Simulation summary

compound; space group; system; functional; distance between Ta and its nearest neighbor N in the -3 charge state [Å]; off-center distance of the Ta dopant, charge state -3 [Å]; distance between Ta and its nearest neighbor N in the -5 charge state [Å]; off-center distance of the Ta dopant, charge state -5 [Å]
Si2CN4; Aea2; Ta on C's site; DD-RSH-CAM; 1.82; 1.26; 1.85; 1.51